{"compound": "clean 4H-SiC(11-20) surface", "system": "surface C atom (bonded to 3 Si, and to P of the adsorbate; level with the adsorbate-free surface's top heavy atom) beside reacted PH3 (split into PH2 (on C) and H (on Si)), coverage 0.93 per nm²", "method": "r²SCAN+rVV10", "remark": "other products may be lower", "C-Si bond length (min) [Å]": 1.87, "largest bond length d(C–Si) [Å]": 1.94, "C–P bond length to the adsorbate [Å]": 1.83}